First-principles data

r2SCAN gives a freestanding sheet of In2TeSe (remark: doubtful: it includes the strain energy of another functional's geometry) a mixing enthalpy ΔH_mix with respect to InSe and InTe in the same 2D structure of 2.313 meV atom⁻¹.